First-principles data

r2SCAN predicts that UHf2C3 (P-3m1, trigonal) has a ρ of 12.96 g/cc, a decomposition energy (negative if stable) of 12 meV/atom, a cohesive energy per atom of 7.64 eV/atom and a density of states at the Fermi level of 0.45 per eV per atom.